First-principles data

crystal & case & method & remark & shortest bond length Co-Si [Å] & longest bond length Co-Si [Å] & bond length Co-Zn (to the adsorbate) [Å] \\
\hline
adsorbate-free (111) surface of CoSi2 with Si/Co/Si as its top three atomic layers & surface Co atom (bonded to 7 Si, and to Zn of the adsorbate; 0.6 Å below the adsorbate-free surface's top heavy atom; one of 2 alike) beside reacted ZnEt2 (split into C2H5Zn (on Co and Si) and C2H5 (on Si)), coverage 0.91 per nm² & r2SCAN+rVV10 & other products may be lower & 2.26 & 2.34 & 2.87 \\